Calculated properties

SiC (space group F-43m), in shear on (110) along [1-10], other stresses relaxed / r²SCAN / d(Si–C) of the most stretched bond at shear strain γ = 17.5%: 1.897 angstrom / d(Si–C) of the most stretched bond at shear strain γ = 21%: 1.901 angstrom / d(Si–C) of the most stretched bond at shear strain γ = 24.5%: 1.906 angstrom / d(Si–C) of the most stretched bond at shear strain γ = 28%: 1.912 angstrom / d(Si–C) of the most stretched bond at shear strain γ = 31.5%: 1.919 angstrom / d(Si–C) of the most stretched bond at shear strain γ = 35%: 1.927 angstrom